Calculated properties

clean (100)-oriented TiN surface, reaction [C6H6N]* + GaCl3 → Cl* + [C6H6N]GaCl2 at a full inhibitor layer of aniline (bound by aniline → C6H6N* + ½ H2; 4.5 per nm²), lateral cell area 1.78 nm², under 10 Pa of gas
functional: transition-state theory on optB88-vdW//r2SCAN+rVV10
remark: not checked against measurements; an unconfirmed saddle; its electronic state is in doubt; with estimated vibrations
activation energy of the reaction from the adsorbed state, from the local Arrhenius slope at 250 °C: 1.63 eV
decadic logarithm of the rate coefficient in s⁻¹ for reaction out of the adsorbed state at 250 °C: -2.6

amorphous HfO2 surface bearing 6.7 OH groups per nm², reaction [C4H9S]* + Y(MeCp)3 → MeCp* + [C4H9S]Y(MeCp)2 (Y(MeCp)3 = tris(methylcyclopentadienyl)yttrium) at a full inhibitor layer of butanethiol (bound by BuSH + OH* → C4H9S* + H2O; 3.3 per nm²), lateral cell area 1.19 nm², under 10 Pa of gas
functional: transition-state theory on HSE06-D3(BJ)//r2SCAN+rVV10
remark: not checked against measurements; crowded by its periodic images; from a constrained structure, not a true saddle; one patch of a glass that a learned potential made; with estimated vibrations
activation energy of the reaction from the adsorbed state, from the local Arrhenius slope at 250 °C: 1.25 eV
decadic logarithm of the rate coefficient in s⁻¹ for reaction out of the adsorbed state at 250 °C: -0.9

NH2-covered SiO2(101) in the α-cristobalite phase with an areal density of 4.9 NH2/nm², reaction N-H* + MoOCl4 → N-MoOCl3* + HCl, lateral cell area 1.63 nm², under 10 Pa of gas
functional: transition-state theory on HSE06-D3(BJ)//r2SCAN+rVV10
remark: r2SCAN+rVV10 missed its lab check on sticking probabilities; the slab has a lower form; the surface is metastable, as it has a lower form
activation energy of the reaction from the adsorbed state, from the local Arrhenius slope at 250 °C: 0.70 eV
decadic logarithm of the rate coefficient in s⁻¹ for reaction out of the adsorbed state at 250 °C: 5.4
log10 of the reactive sticking coefficient at 250 °C: -0.4